First-principles data

Crystal  System  Functional  Remark  Signed distance from the film's outermost cation plane to its outermost oxygen atom (outward positive) [Å]
ferroelectric Pca2_1 ZrO$_2$(001) film sandwiched between W(110) electrodes under short-circuit conditions  8 cation planes thick, bcc W strained to fit the film, abrupt single-domain model, polarization counted from cubic fluorite, with 1/2 N added for each outermost cation at its top interface, polarized away from the top interface, at the interface that the polarization points away from  r2SCAN+rVV10  not checked against measurements  1.63
zero-bias junction of FE HfO$_2$(001) (Pca2_1) with Ti-terminated TiN(111) on both sides  8 cation planes thick, rock-salt TiN strained to fit the film, abrupt single-domain model, polarization counted from cubic fluorite, with 1/2 O removed and 1/2 N added for each outermost cation at its top interface, polarized toward the top interface, at the interface that the polarization points toward  r2SCAN+rVV10  not checked against measurements; the film reconstructed here  1.47